crystal; space group; case; functional; remark; result
Nb2 S1 Se3 Ta2 Te4; -; 2D slab; DFT-PBE; -; workfunction 5.1 eV
Al3PAs2; Imm2; (010) surface, 18.0 Å film; PW91; -; calculated band-gap energy 1.0 eV
1T-platinum ditelluride(11-20) surface; -; 6.1 Å film; DFT (LDA); -; specific surface energy 0.9 J/m²
Li5Sn2; R-3m; neutral Sn vacancy, 28-atom cell; RPBE; -; near-Fermi-level density of states (DOS, window half-width ≈ 0.4 eV) 0.235 states/eV per atom
Fe5 Ni2(100) surface; C2/m; 8.2 Å film; PET-OMat-S (machine-learned potential); -; specific surface energy 2.3 J/m²
hafnium silicate (HfSiO4); F-43m; (110) surface, 8.7 Å film; DFT-PBE; -; electron affinity (EA) 5.2 eV
In4 S2 Se1 Te1; -; neutral In-site vacancy (next to 1 In, 1 S and 2 Te) in a sheet, 32-atom cell; DFT-PBE; doubtful; workfunction 5.5 eV
Rh3 Si2(0001) surface; P-3m1; 20.2 Å film; DFT-PBEsol; -; calculated band-gap energy 0.0 eV